According to r2SCAN meta-GGA, a 2D sheet of GaTe (biaxial strain ε∥ = -1%) has a mean nearest-neighbour (NN) spacing of 2.547 Å, a thickness d from the bottommost to the topmost atom of 4.983 Å, a smallest first-neighbour distance of gallium of 2.432 Å and a d_max from Ga to its first coordination shell of 2.662 Å.

At the PET-OMAD-S (machine-learned potential) level, Mn5Si3-type Y₅Si₃ (uniaxially strained by -1.5% along [0001]) shows an energy relative to the unstrained structure of 1.593 meV per atom and a uniaxial stress (tension positive) of -1.425 GPa.

According to DFT (PBE), hexagonal RhCo (P6̄m2) (+2% (0001) biaxial strain) has an average Fermi velocity of 3.656 10⁵ m/s, a spin polarisation in the vicinity of the Fermi level of -30.27 %, a largest single-site spin moment (m_max) of 2.057 μB, an energy relative to the unstrained structure of 12.32 meV per atom and a mean in-plane normal stress in the tension-positive convention of 7.868 GPa.

At the DFT (PBEsol) level, orthorhombic KBiHf₂O₆ (Amm2) (under 15 GPa pressure) shows a mh* (harmonic average over directions) of 1.621 m_e.

At the SevenNet-l3i5 (machine-learned potential) level, tetragonal Sr₂YNbO₆ (P4/mmm) shows a formation enthalpy of -2.88 eV atom⁻¹.

According to GFN1-xTB (tight binding), monoclinic ordered Sn₀.₂₅Ge₀.₃₇₅Si₀.₃₇₅ (Pm) (+2.4% (001) biaxial strain) has an energy relative to the unstrained structure of 9.694 meV per atom and a mean in-plane normal stress in the tension-positive convention of 2.483 GPa.

At the SevenNet-0+D3(BJ) (machine-learned potential) level, LaYAl2O6 (I-42m) (+1.6% uniaxial strain along [100]) shows a volume of 10.6 Å³/atom.

At the DFT (PBEsol) level, trigonal ZnSiSb₂ (P3m1) shows a DOS near EF (about ±0.2 eV) of 0.298 states/eV per atom and an average Fermi velocity of 4.282 10⁵ m/s.